tetragonal Mo$_{3}$GeSi$_{5}$ (space group I4mm) / r2SCAN+rVV10 / DOS within ~0.2 eV of E$_{F}$ 0.073 states/eV per atom